First-principles data

| compound | symmetry | theory | result |
|---|---|---|---|
| rhombohedral Sc$_3$Ni$_8$Cu | #160 | DFT-r2SCAN | 3d orbital population per Sc atom (occupied states) 2.0; scandium 3d band centre (filled states only, Fermi level at zero) -2.40 eV; 3d orbital population per Ni atom (occupied states) 8.9; nickel 3d band centre (filled states only, Fermi level at zero) -2.01 eV; 3d orbital population per Cu atom (occupied states) 9.7; copper 3d band centre (filled states only, Fermi level at zero) -2.72 eV |
| orthorhombic CaCu$_3$Ga$_2$ | #63 | DFT-r2SCAN | cell volume per atom 17 Å3/atom |